Simulation summary

With DFT (PBE), we obtain for a Sn<sub>As</sub> center (next to 2 Ge and 1 Si) in a sheet of Ge<sub>3</sub>Si<sub>3</sub>P<sub>4</sub>As<sub>2</sub> (1/6 substitution) (remark: doubtful: it includes the strain energy of another functional's geometry) a substitution energy of 1.14 eV. Calculations on the tetragonal Cu<sub>2</sub>GaBSe<sub>4</sub> (100) surface (No. 82) (film thickness 10.8 Å) with DFT-LDA yield an EA of 5.26 eV. With DFT (r2SCAN), we obtain for a Vac<sub>O</sub><sup>0</sup> center (1-fold site) in α-VSO<sub>5</sub> (supercell size: 28 atoms, reference: pure elements) an E<sub>f</sub> of 2.93 eV. With PBE+D3(BJ), we obtain for a sheet of orthorhombic PbSn<sub>3</sub>O<sub>4</sub> (No. 38) (1 monolayer) an average nearest-neighbor distance ⟨d<sub>NN</sub>⟩ of 2.213 Å, a separation of the outermost nuclei along the surface normal of 2.432 Å, a cell length a of 4.068 Å and a b-axis lattice constant of 7.249 Å. With DFT (PBEsol), we obtain for the (10-11) surface of alpha-MoB2 (P6/mmm) (10.2 Å film) a surface energy σ of 1.26 J m⁻². With DFT (PBEsol), we obtain for monoclinic YSc<sub>4</sub>Ga<sub>2</sub>N<sub>7</sub> (No. 8) an electron effective mass m* of 0.42 m_e. With DFT (r2SCAN), we obtain for monoclinic Nb<sub>3</sub>Co<sub>4</sub>Al<sub>5</sub> (No. 6) a ΔH<sub>f</sub> of -0.19 eV/atom. With DFT (r2SCAN), we obtain for a Sb<sub>S</sub> center (site 1 of 3) in wurtzite-stannite AZTS (1/16 substitution) a total spin magnetic moment of the cell of 1 Bohr magnetons and a maximum site-projected spin moment of 0.189 Bohr magnetons. Calculations on the (11-20) surface of HfMoN2 (P-6m2) (5.9 Å film) with PET-OMat-S (machine-learned potential) yield a surface energy σ of 1.81 J m⁻². With DFT (PBEsol), we obtain for a neutral N interstitial in NiAl7 (P-1) (32-atom cell, Ni-rich) an E<sub>f</sub> of -0.94 eV. With DFT (PBEsol), we obtain for monoclinic RuPt<sub>2</sub>Al<sub>3</sub> (No. 10) an atomic volume of 13.8 Å^3/atom. With MACE-MPA-0 (machine-learned potential), we obtain for a neutral O interstitial in ZrTaC2 (P4/mmm) (32-atom cell, from the pure elements) (remark: doubtful) an E<sub>f</sub> of 0.95 eV.